Crystal	Space group	Functional	Remark	Result
NdCrTeO6	P-31c	r2SCAN+U	4f moments left out	largest atomic moment 2.43 μB; magnetisation 0.00 T; lead of parallel spins over the best other order -5 meV per magnetic atom
tetragonal TiNbO4	#109	r²SCAN	-	largest atomic moment 0.38 μB; magnetisation 0.17 T; size of the spin polarisation at Fermi level 97 %; lead of parallel spins over the best other order 13 meV per magnetic atom
V2O4F	Cm	r2SCAN+U+rVV10	-	largest atomic moment 0.65 μB; magnetisation 0.00 T; lead of parallel spins over the best other order -2.2 meV per magnetic atom
BeV4Se7S	R3m	r²SCAN	-	largest atomic moment 1.48 μB; magnetisation 0.28 T; lead of parallel spins over the best other order 11 meV per magnetic atom
Pb3BiNiNb3O13	Pc	r²SCAN	-	largest atomic moment 1.64 μB; magnetisation 0.00 T; lead of parallel spins over the best other order -2 meV per magnetic atom
orthorhombic Co2AlB2	#65	r²SCAN	-	largest atomic moment 0.55 μB; magnetisation 0.00 T; size of the spin polarisation at Fermi level 0.00 %; lead of parallel spins over the best other order -7 meV per magnetic atom
monoclinic V2O3F2	#12	r2SCAN+U+rVV10	the magnetic order is undecided	largest atomic moment 0.80 μB; magnetisation 0.30 T; lead of parallel spins over the best other order 0.0 meV per magnetic atom
rhombohedral Fe2Co3NiGaSi	#160	r²SCAN	-	largest atomic moment 3.11 μB; magnetisation 1.46 T; size of the spin polarisation at Fermi level 59 %; lead of parallel spins over the best other order 18 meV per magnetic atom
NiAs-type TiSe	P63/mmc	r2SCAN+D4	-	largest atomic moment 0.97 μB; magnetisation 0.00 T; size of the spin polarisation at Fermi level 0.00 %; lead of parallel spins over the best other order -46 meV per magnetic atom
La4Nb4W5O27	P4/mmm	r²SCAN	-	largest atomic moment 0.53 μB; magnetisation 0.00 T; size of the spin polarisation at Fermi level 0.00 %; lead of parallel spins over the best other order -33.1 meV per magnetic atom
monoclinic SrBiFeTiO6	#7	r2SCAN+U	-	largest atomic moment 3.94 μB; magnetisation 0.00 T; lead of parallel spins over the best other order -90.6 meV per magnetic atom
orthorhombic V2Cr2C3	#63	r²SCAN	the magnetic order is undecided	largest atomic moment 1.70 μB; magnetisation 0.00 T; size of the spin polarisation at Fermi level 0.00 %